Calculated properties

Task: estimate the DFT (r2SCAN) result for Nd8O9Se3(22-1) surface in P21/m.
Answer: adsorption energy of the undissociated CH4 molecule with the r²SCAN meta-GGA -0.27 eV